DFT results

| compound | space group | method | bulk modulus B0 [GPa] |
|---|---|---|---|
| intermetallic Pd4Pt5In4 | I4/m, No. 87 | r²SCAN | 174 |